First-principles data

formula	case	theory	result
the second transition state in the aqueous cleavage of the Si-N bond of Si(OH)3-NHSi(NH2)3 (a cluster model of silicon nitride) by acid hydrolysis with H3O⁺	3 further explicit waters, etchant at 1 mol/L, associative path; at this point: H transfer	B3LYP-D4/C-PCM	Si–N distance to the leaving group 2.034 Å; unsigned wavenumber of the imaginary mode 524 cm⁻¹
fourth transition state in the aqueous cleavage of the Si-N bond of Si(NH2)F2-N(SiH3)2 (a cluster model of silicon nitride) by HF2⁻ with NH4⁺	3 further explicit waters, etchant at 1 mol/L, its parts already together, associative path; at this point: H transfer	B3LYP-D4/C-PCM	Si–N distance to the leaving group 1.896 Å; unsigned wavenumber of the imaginary mode 1094 cm⁻¹
2nd intermediate of water cleaving the Si–N bond of SiF3–NHSiF3 (cluster model, silicon nitride) in aqueous solution	3 further explicit waters, in pure water, associative path; at this point: adduct	B3LYP-D4/C-PCM	Si–N distance to the leaving group 1.741 Å; d(Si–O) of the new bond 1.682 Å; entering group–reaction centre–leaving group bond angle 124 °
third intermediate in the aqueous cleavage of the Si-N bond of Si(NH2)(OH)2-N(SiH3)2 (a cluster model of silicon nitride) by OH⁻ with N(CH3)4⁺	3 further explicit waters, etchant at 1 mol/L, its parts already together, associative path; at this point: adduct	B3LYP-D4/C-PCM	Si–N distance to the leaving group 1.851 Å